Formula & Symmetry & Case & Method & Remark & Result \\
\hline
zinc-blende BN & - & Al in an interstitial position (Al_i), defects of charge +1, ignoring scattering from mobile carriers & HSE06 (partly with r²SCAN force constants) + T-matrix and Boltzmann transport & the same calculation in r2SCAN missed its lab check on dopants that give free carriers; the defect's scattering is probably a little low; rough, as it's largely extrapolated to long waves; from a small supercell, whose images affect the defect strongly & lattice thermal conductivity at 300 K (1e21 defects/cm³) 67.5 W/(m K) \\
InAs & - & Al in an interstitial position (Al_i), defects of charge +3, ignoring scattering from mobile carriers & HSE06 (partly with r²SCAN force constants) + T-matrix and Boltzmann transport & the same calculation in r2SCAN missed its lab check on dopants that give free carriers; the defect's scattering is probably a little low & lattice thermal conductivity at 300 K (1e17 defects/cm³) 27.2 W/(m K); lattice thermal conductivity at 300 K (1e18 defects/cm³) 26.8 W/(m K); lattice thermal conductivity at 300 K (1e19 defects/cm³) 23.6 W/(m K); lattice thermal conductivity at 300 K (1e20 defects/cm³) 14.9 W/(m K); lattice thermal conductivity at 300 K (1e21 defects/cm³) 7.31 W/(m K) \\
α-Al2O3 & R-3c & Se on O's site, charge +4, Se relaxed off the site, like an interstitial beside a vacancy, no free-carrier scattering, 1e20 defects/cm³, averaged over directions & PBEsol (partly with r²SCAN force constants) + T-matrix and Boltzmann transport & the same calculation in r2SCAN missed its lab check on dopants that give free carriers; the defect's scattering is probably a little low & lattice thermal conductivity at 300 K (free paths limited by boundaries to 20 nm) 8.51 W/(m K); lattice thermal conductivity at 300 K (free paths limited by boundaries to 100 nm) 12.1 W/(m K); lattice thermal conductivity at 300 K (free paths limited by boundaries to 1000 nm) 17.4 W/(m K) \\
GaSb & - & substitutional H on the Sb site (H_Sb), charge state 0, off-center H resembling a vacancy-interstitial pair, defect density 1e20 cm⁻³ & r²SCAN + T-matrix and Boltzmann transport & this method missed its lab check; rough, as an atom is too loosely held to be harmonic & lattice thermal conductivity at 300 K (with only the defect's mass change) 25.7 W/(m K); lattice thermal conductivity at 300 K (with only the defect's force-constant change) 7.87 W/(m K) \\
3C-SiC & - & substitutional In on the C site (In_C), defect charge +1, spin moment 2 μB, concentration 1·10²⁰ cm⁻³, neglecting scattering by free electrons and holes & HSE06 (partly with r²SCAN force constants) + T-matrix and Boltzmann transport & the same calculation in r2SCAN missed its lab check on dopants that give free carriers; the defect's scattering is probably a little low; leaves out scattering by the defect's spin or reorientation; may not be converged in the phonon mesh; rough, as its electronic state depends on the k-points & lattice thermal conductivity at 300 K (free paths limited by boundaries to 20 nm) 26.4 W/(m K); lattice thermal conductivity at 300 K (free paths limited by boundaries to 100 nm) 50.1 W/(m K); lattice thermal conductivity at 300 K (free paths limited by boundaries to 1000 nm) 71.3 W/(m K) \\
monoclinic HfO2 & P2_1/c, monoclinic & substitutional Cr on the Hf site (Cr_Hf), -1 charge state with 3 unpaired electrons, scattering of phonons by free carriers excluded, 1×10^20 cm^-3 defects, axes labelled so that a < b < c & r²SCAN + T-matrix and Boltzmann transport & this method missed its lab check on dopants that give free carriers; the defect's scattering is probably a little low; leaves out scattering by the defect's spin or reorientation; the host's anharmonic force constants fit less well than usual & lattice thermal conductivity at 300 K (along a) 12.0 W/(m K); lattice thermal conductivity at 300 K (along b) 13.3 W/(m K); lattice thermal conductivity at 300 K (perpendicular to a and b) 10.2 W/(m K) \\
ZnTe & F-43m & Si on Zn's site, neutral, Si relaxed off the site, like an interstitial beside a vacancy, 1e20 defects/cm³ & PBEsol (partly with r²SCAN force constants) + T-matrix and Boltzmann transport & the same calculation in r2SCAN missed its lab check & lattice thermal conductivity at 300 K (with only the defect's mass change) 20.6 W/(m K); lattice thermal conductivity at 300 K (with only the defect's force-constant change) 10.3 W/(m K) \\
wurtzite AlN & P63mc & Ta on Al's site, charge +1, 1 unpaired electron, no free-carrier scattering, averaged over directions & HSE06 (partly with r²SCAN force constants) + T-matrix and Boltzmann transport & the same calculation in r2SCAN missed its lab check on dopants that give free carriers; the defect's scattering is probably a little low; leaves out scattering by the defect's spin or reorientation; from a small supercell, whose images affect the defect strongly; the force constants are rough & lattice thermal conductivity at 300 K (1e17 defects/cm³) 336 W/(m K); lattice thermal conductivity at 300 K (1e18 defects/cm³) 311 W/(m K); lattice thermal conductivity at 300 K (1e19 defects/cm³) 233 W/(m K); lattice thermal conductivity at 300 K (1e20 defects/cm³) 101 W/(m K); lattice thermal conductivity at 300 K (1e21 defects/cm³) 24.7 W/(m K) \\